Computed values

When triclinic BiTiNbO6 [P1] is calculated with r2SCAN, the frequency of the strongest Raman-active phonon is 143 cm⁻¹, the strongest Raman peak area as % of total spectral area is 15, the Raman efficiency (strongest line) is 620 ×10⁻⁹ per cm per sr, the Raman scattering efficiency integrated over the whole spectrum is 4200 ×10⁻⁹ per cm per sr and the average ion-clamped dielectric constant is 5.48.

We ran r²SCAN+rVV10 on anticotunnite Rb2S (at 300 K) and found that its κ_L along a in a single 100 nm grain is 0.54 W/(m·K), its grain-interior phonon thermal conductivity parallel to b at 100 nm grain size is 0.63 W/(m·K) and its κ_L ∥ c (within one 100 nm grain) is 0.66 W/(m·K).

When tetragonal NaInTe2 [I4/mcm] is calculated with HSE06, the optical dielectric constant is 8.00, the index of refraction (n) is 2.83, the Δn is 0.464, the reflectance R (hν < E_g) is 0.228 and the electronic polarizability α_e is 20.6 Å³ per formula unit.

We ran r2SCAN on orthorhombic Sr2YMnS5 [Cmc21] and found that its average on-site force constant of Sr is 66 N/m, its average on-site force constant of Y is 134 N/m, its average on-site force constant of Mn is 163 N/m and its average on-site force constant of S is 92 N/m.

We ran HSE06 with spin–orbit coupling on holes in CsLi2(NH2)3 [Cmcm] and found that its thermopower at 600 K for a doping level of 1e+18 cm⁻³ is 679 μV K⁻¹, its thermopower at 600 K for a doping level of 1e+19 cm⁻³ is 481 μV K⁻¹, its thermopower at 600 K for a doping level of 1e+20 cm⁻³ is 286 μV K⁻¹ and its thermopower at 600 K for a doping level of 1e+21 cm⁻³ is 110 μV K⁻¹.

We ran r2SCAN on tetragonal ordered BeSn0.5Ge0.5P2 [I-4] (at 600 K) and found that its frequency below which phonons contribute 50% of κ_L in 100 nm grains is 84 cm⁻¹ and its frequency below which phonons contribute 90% of κ_L in 100 nm grains is 229 cm⁻¹.

We ran r2SCAN on wülfingite (Zn(OH)2) and found that its frequency of the highest phonon mode is 3418 cm⁻¹, its maximum ω_LO(Γ) is 3418 cm⁻¹, its average phonon wavenumber is 887 cm⁻¹, its T_D derived from the average phonon frequency is 1702 K, its widest gap in the phonon density of states is 2073 cm⁻¹ and its phonon zero-point energy E_ZP is 165.0 meV/atom.

When monoclinic Ba3Al2P4 [C2/c] is calculated with r²SCAN+rVV10, the frequency of the highest phonon mode is 416 cm⁻¹, the maximum ω_LO(Γ) is 416 cm⁻¹, the average phonon wavenumber is 196 cm⁻¹, the T_D derived from the average phonon frequency is 376 K, the widest gap in the phonon density of states is 15 cm⁻¹ and the phonon zero-point energy E_ZP is 36.5 meV/atom.

We ran r2SCAN on orthorhombic Na2UTeO7 [Ama2] and found that its computed E_g of the non-polar reference phase is 2.10 eV.

When tetragonal AgInSiS4 [I-4] (at 300 K) is calculated with r2SCAN, the lattice thermal conductivity κ_L is 1.9 W/(m·K), the κ_lat without phonon-isotope scattering is 1.9 W/(m·K), the lattice thermal conductivity of a polycrystal with 100 nm grains is 1.1 W/(m·K), the lattice component of thermal diffusivity is 1.2 mm²/s, the C_V is 1.50 MJ/(m³ K) and the heat-capacity-weighted anharmonic linewidth-to-frequency ratio in percent is 2.8.

We ran r²SCAN+rVV10 on tetragonal CdMoTeO6 [P-421m] and found that its formation energy relative to the convex hull is 9 meV/atom, its cohesive energy E_c is 4.67 eV atom⁻¹, its density ρ is 5.76 g/cm3 and its energy of formation including the spin-orbit interaction is -1.673 eV atom⁻¹. Experimentally, CdMoTeO6 (P-421m) has a density of 5.59 g/cm³ (tetragonal, directly measured density).

When n-type carriers in tetragonal Ga2TeS4 [I4/m] is calculated with r²SCAN with spin–orbit coupling, the (PF/τ)_max (300 K) is 19 ×10¹⁰ W/(m K² s), the (PF/τ)_max (600 K) is 40 ×10¹⁰ W/(m K² s) and the (PF/τ)_max (900 K) is 49 ×10¹⁰ W/(m K² s).